Simulation summary

crystal; symmetry; system; method; remark; change in cell volume [%]
PtNO2F6; Cmmm; at 1 GPa; r2SCAN+D3(BJ); -; -3.989
chalcopyrite CuInSe2; I-42d; at 4 GPa; r²SCAN; -; -5.511
Mg2NF; I41/amd; at 20 GPa; r²SCAN; -; -13.49
Ga4SnSb2Te; I-42m; at 4 GPa; r²SCAN; -; -6.759
Cs2GeF2Cl4; I4/mmm; at 2 GPa; r²SCAN; -; -11.32
wurtzite CdS; P6_3mc; at 3 GPa; r²SCAN; -; -4.345
MoBr6; R-3; at 8 GPa; r2SCAN+rVV10; -; -18.78
ZrSSe; P3m1; at 1.5 GPa; r2SCAN+D3(BJ); -; -4.030
NbWSSe3; P3m1; at 4 GPa; r2SCAN+D3(BJ); -; -6.538
Mg2ScSn; P4/mmm; at 2 GPa; r²SCAN; -; -3.046
Li3ReO4; I-42m; at 10 GPa; HSE06; -; -13.15
Zr6WPt; I4/mmm; at 1.5 GPa; r²SCAN; -; -1.254
SO2; Aea2; at 1 GPa; HSE06+D3; doubtful: two programs disagree under rVV10; -9.905
CsCaP; P4/nmm; at 8 GPa; r²SCAN; -; -18.98
In6NP4As; P3m1; at 0.5 GPa; r²SCAN; -; -0.694
1T-PdSe2; P-3m1; at 20 GPa; PBEsol; -; -14.81